First-principles data

[r2SCAN+rVV10] Sb4O2S3 (P-1): mean Bader charge (Sb) = 1.29 e, mean Bader charge (O) = -1.27 e, mean Bader charge (S) = -0.88 e
[r2SCAN+rVV10] calcium hydrosulfide (P-3m1): mean Bader charge (Ca) = 1.55 e, mean Bader charge (H) = 0.00 e, mean Bader charge (S) = -0.78 e
[r2SCAN meta-GGA] Sr2Cu2Ag (Immm): mean Bader charge (Sr) = 1.25 e, mean Bader charge (Cu) = -0.78 e, mean Bader charge (Ag) = -0.94 e
[r2SCAN meta-GGA] ScVZn4 (F-43m): mean Bader charge (Sc) = 1.49 e, mean Bader charge (V) = 0.60 e, mean Bader charge (Zn) = -0.52 e
[r2SCAN meta-GGA] Lu5Tl3 (P63/mcm): mean Bader charge (Lu) = 1.30 e, mean Bader charge (Tl) = -2.16 e
[r2SCAN meta-GGA] LuNiB4 (Pbam): mean Bader charge (Lu) = 1.76 e, mean Bader charge (Ni) = 0.23 e, mean Bader charge (B) = -0.50 e
[r2SCAN+rVV10] KInCl3 (P-3): mean Bader charge (K) = 0.87 e, mean Bader charge (In) = 1.21 e, mean Bader charge (Cl) = -0.70 e
[r2SCAN meta-GGA] TiVRu (Cmcm): mean Bader charge (Ti) = 1.16 e, mean Bader charge (V) = 0.32 e, mean Bader charge (Ru) = -1.48 e
[r2SCAN meta-GGA] Y6BS5 (C2/m): mean Bader charge (Y) = 1.76 e, mean Bader charge (B) = -2.50 e, mean Bader charge (S) = -1.61 e
[r2SCAN meta-GGA] Sc2SiC (C2/c): mean Bader charge (Sc) = 1.65 e, mean Bader charge (Si) = -1.12 e, mean Bader charge (C) = -2.19 e
[r2SCAN+U] CsNiPdF5 (Imma): mean Bader charge (Cs) = 0.94 e, mean Bader charge (Ni) = 1.51 e, mean Bader charge (Pd) = 1.10 e, mean Bader charge (F) = -0.71 e
[r2SCAN meta-GGA] HfTaMo2 (P4/mmm): mean Bader charge (Hf) = 1.07 e, mean Bader charge (Ta) = 0.52 e, mean Bader charge (Mo) = -0.80 e